First-principles data

Formula	Symmetry	System	Functional	Calculated smallest direct gap [eV]
tetragonal Zn2STe	P-4m2	+3% biaxial strain parallel to (001)	LDA	0.908